First-principles data

formula	case	functional	remark	result
amorphous HfO2 with 6.7 OH per nm²	reaction [C6H6N]* + HfCpCl3 → Cl* + [C6H6N]Hf(C5H5)Cl2 (HfCpCl3 = trichloro(cyclopentadienyl)hafnium) at a full inhibitor layer of aniline (bound by aniline + OH* → C6H6N* + H2O; 4.2 per nm²), 1.19 nm² cell, gas at 10 Pa	transition-state theory on r2SCAN+rVV10	not checked against measurements; one patch of a glass that a learned potential made; with estimated vibrations	lg(k_des/s⁻¹) for gaseous product desorption, T = 250 °C 12.6; log10 of the probability of reaction per gas-surface collision at 250 °C -15.0
clean W(110)	reaction SiH3(NiPr2) → SiH2(NiPr2)* + H* (SiH3(NiPr2) = (diisopropylamino)silane) at a full inhibitor layer of aniline (bound by aniline → C6H6N* + ½ H2; 2.7 per nm²), cell footprint 1.48 nm²	optB88-vdW//r2SCAN+rVV10	not checked against measurements	energy of the adsorbed products relative to the separated reactants -1.33 eV
clean Cu(111)	dimethylbis(methylcyclopentadienyl)hafnium adsorbed, cell footprint 1.48 nm²	transition-state theory on optB88-vdW//r2SCAN+rVV10	not checked against measurements	Arrhenius Ea for molecular desorption at 250 °C 0.97 eV; log10(k_des/s⁻¹) for molecular desorption at 150 °C 5.4; log10(k_des/s⁻¹) for molecular desorption at 250 °C 7.7; log10(k_des/s⁻¹) for molecular desorption at 350 °C 9.1; log10(k_des/s⁻¹) for molecular desorption at 450 °C 10.2
methyl-functionalized amorphous SiO2 (model of SiOCH) with 2.8 Si-CH3/nm² and 1.4 OH/nm²	reaction O-H* + Ir(MeCp)(chd) → O-Ir(chd)* + MeCpH (Ir(MeCp)(chd) = (1,3-cyclohexadiene)(methylcyclopentadienyl)iridium) at a full inhibitor layer of (dimethylamino)trimethylsilane (bound by SiMe3(NMe2) + H* → SiC3H9* + C2H7N; 0.7 per nm²), cell footprint 1.45 nm²	HSE06-D3(BJ)//r2SCAN+rVV10	not checked against measurements; one patch of a glass that a learned potential made; the slab may have a lower form	transition-state level, with the zero of energy at the separated reactants 1.26 eV; reaction barrier from the adsorbed state 2.04 eV; change in transition-state energy on inhibition, inhibited minus uninhibited, most favourable site on each surface 0.44 eV; energy of the adsorbed products relative to the separated reactants 0.58 eV; net reaction energy with reactants and products at infinite separation 1.78 eV
TiN(111), with a full layer of NH in the places of the next N	MoF6 adsorbed, 0.93 nm² cell	r2SCAN+rVV10	crowded by its periodic images; the adsorbed molecule is an ion	adsorption-induced change in cell dipole moment, positive with the positive end outward -1.65 e Å; adsorption-induced change in work function, ΔW 3.21 eV; ZPE correction to the adsorption energy -0.02 eV; entropy change on adsorption (harmonic approximation, 250 °C, 1 bar) -135 J/(mol K)